DFT results

atomic C adsorbed on Si-terminated, (111)-oriented C54-TiSi2 precovered with 13.2 × 10¹⁴ Si atoms/cm², slab cell with a surface area of 1.36 nm² / rev-vdW-DF2 (remark: this method missed its lab check on clean surfaces; the search may have missed a lower arrangement of the layer) / formation energy (against CH4(g) and H2(g)): 1.46 eV
O interstitial in an amorphous In-Ga mixed oxide (In:Ga = 1:2 by moles of metal), at a site where it rests at charge 0 as a peroxide ion, with O bonded to Ga at 1.97 Å, Ga at 1.99 Å, and O bonded to Ga at 2.13 Å, In at 2.23 Å, Fermi level at the conduction band minimum, against ½O2 / HSE06 (relaxed in HSE06) (remark: a learned potential made the glass; not checked against measurements, and a related check on crystals missed; one site in one model) / formation energy (charge 0): 1.14 eV / formation energy (charge -1): 0.64 eV / formation energy (charge -2): -0.91 eV
adsorbed cyclo[CH2CH2CH2CHCH2CH2CHCH] on the Si-terminated PtSi(011) surface (axes b < a < c) / r²SCAN+rVV10//rev-vdW-DF2 (remark: the same calculation in rev-vdW-DF2 missed its lab check) / formation energy (against CH4(g) and H2(g)): 5.92 eV
Co(cyclo[C(CHCH3)CHCHCHCH]) adsorbed on Co(0001) / optB88-vdW//rev-vdW-DF2 (remark: the same calculation in rev-vdW-DF2 missed its lab check) / formation energy (against Co(s), CH4(g) and H2(g)): 6.85 eV
O interstitial in an amorphous In-Ga mixed oxide (In:Ga = 3:1 by moles of metal), site hosting a peroxo group at defect charge 0, one O neighboring Ga at 2.04 Å and In at 2.14 Å, its partner three In at 2.16, 2.32 and 2.40 Å, Fermi level at the bottom of the conduction band, with respect to 1/2 O2 / HISS (remark: a learned potential made the glass; not checked against measurements, and a related check on crystals missed; one site in one model) / formation energy (charge 0): 0.84 eV / formation energy (charge -2): -0.95 eV
CH2CCH(ads) on Mo(111) / optB88-vdW//rev-vdW-DF2 (remark: the same calculation in rev-vdW-DF2 missed its lab check) / formation energy (against CH4(g) and H2(g)): 2.01 eV
MoO(OH) adsorbed on Si-terminated Mo5Si3(110) / optB88-vdW//rev-vdW-DF2 (remark: the same calculation in rev-vdW-DF2 missed its lab check) / formation energy (against Mo(s), H2O(g) and H2(g)): -1.15 eV
surface monovacancy on fcc Al(110), bulk-truncated surface / DFT (r2SCAN) (remark: not checked against measurements; this ideal face wouldn't be stable in equilibrium) / formation energy (against the bulk): 0.07 eV
interstitial F in amorphous In-Ga-Zn oxide (In:Ga:Zn = 5:1:3), at a site where it rests at charge -1 as a fluoride ion, with F bonded to Ga at 2.01 Å, In at 2.24 Å, Zn at 2.44 Å, Fermi level at the conduction band minimum, against ½F2 / DD-PBE0 (remark: a learned potential made the glass; not checked against measurements; one site in one model) / formation energy (charge -1): -3.43 eV
Ti(C2H4)I3 adsorbed on Al-terminated γ-TiAl(110) / optB88-vdW//rev-vdW-DF2 (remark: the same calculation in rev-vdW-DF2 missed its lab check; some starts fell apart, so it may be short-lived) / formation energy (against Ti(s), CH4(g), HI(g) and H2(g)): -3.99 eV
a-InGaZnO (In:Ga:Zn = 4:2:3) with one O atom replaced by F, O site whose first shell was In at 2.09, 2.19, 2.24 and 2.28 Å, electron chemical potential at the CBM, atomic chemical potentials set by ½F2 and ½O2 / HSE06 (relaxed in HSE06) (remark: a learned potential made the glass; not checked against measurements; one site in one model) / formation energy (charge +1): -1.46 eV / formation energy (charge -1): -0.17 eV
CH3C(ads) on Rh(111) / r²SCAN+rVV10//rev-vdW-DF2 (remark: the same calculation in rev-vdW-DF2 missed its lab check; the slab's lower magnetic state isn't used) / formation energy (against CH4(g) and H2(g)): 0.91 eV
silicon vacancy close to the Si(111)/SiO2 interface, 0.9 Å into the Si from interface 1, at a site bonded to 1 O + 3 Si, Fermi level at the VBM of Si, against Si / hybrid DFT (HSE06) (remark: one site in one model; probably a metastable form; not checked against measurements) / formation energy (charge 0): 3.40 eV
Al(C2H5)3Cl adsorbed on Al/Ir-terminated IrAl(110) / rev-vdW-DF2 (remark: this method missed its lab check; a bond is so stretched that an adsorbate may be little more than its pieces; some starts fell apart, so it may be short-lived) / formation energy (against Al(s), CH4(g), HCl(g) and H2(g)): 1.53 eV
PF adsorbed on Pt(111) / rev-vdW-DF2 (remark: this method missed its lab check) / formation energy (against HF(g), PH3(g) and H2(g)): -2.75 eV
tetragonal MoSi2 (space group I4/mmm), neutral missing Mo atom (VMo) / RPBE on r²SCAN geometries (remark: not checked against measurements; may not be converged with the cell's size) / formation energy (against bulk Mo): 3.58 eV
nitrogen incorporated in place of oxygen in an amorphous InGaZnO4 network quenched at 270 kelvin per picosecond, O site, originally CN = 4 with r(O–Ga) = 1.90, 2.04 Å and r(O–In) = 2.12, 2.30 Å, E_C − E_F = 0, w.r.t. ½N2 and ½O2 / DFT (r2SCAN) (remark: a learned potential made the glass; not checked against measurements, and a related check on crystals missed; a single hole may be bound too weakly; one site in one model) / formation energy (charge 0): 4.91 eV
interstitial H near the interface of Si3N4 on Si(001), 1.5 Å into the amorphous Si3N4 from interface 1, bonded to 1 N at charge +1, bonded to 1 Si at charge -1, Fermi level at the VBM of Si, against H2 molecules / DFT (r2SCAN) (remark: one site in one model; not checked against measurements) / formation energy (charge +1): -0.06 eV / formation energy (charge -1): 1.10 eV
Mo((CH3)3CN)2(CH3NCH2)(N(CH3)2) adsorbed on Si-terminated Mo3Si(110) / r²SCAN+rVV10//rev-vdW-DF2 (remark: the same calculation in rev-vdW-DF2 missed its lab check) / formation energy (against Mo(s), CH4(g), NH3(g) and H2(g)): 9.14 eV
Ti(CH3CH(CH3)OH)(CH3CH(CH3)O)2N adsorbed on N/Ti-terminated TiN(100) / rev-vdW-DF2 (remark: this method missed its lab check) / formation energy (against Ti(s), CH4(g), H2O(g), NH3(g) and H2(g)): 1.00 eV
CH2NC(CH3)NCH2 on Ni-terminated δ-Ni2Si(100), axes b < a < c / RPBE//rev-vdW-DF2 (remark: the same calculation in rev-vdW-DF2 missed its lab check) / formation energy (against CH4(g), NH3(g) and H2(g)): 6.38 eV
C2 adsorbed on Ru(10-15) / optB88-vdW//rev-vdW-DF2 (remark: the same calculation in rev-vdW-DF2 missed its lab check) / formation energy (against CH4(g) and H2(g)): 2.05 eV
cyclo[CH(SiH)CHCHCHCH] adsorbed on Si-terminated ZrSi2(021) (axes c < a < b) / rev-vdW-DF2 (remark: this method missed its lab check) / formation energy (against SiH4(g), CH4(g) and H2(g)): 4.69 eV
Ir(cyclo[CH2CHCHCHCHCH])(MeCp) adsorbed on Ir(211) / optB88-vdW//rev-vdW-DF2 (remark: the same calculation in rev-vdW-DF2 missed its lab check; a pose with a barely broken bond is lower; some starts fell apart, so it may be short-lived) / formation energy (against Ir(s), CH4(g) and H2(g)): 8.35 eV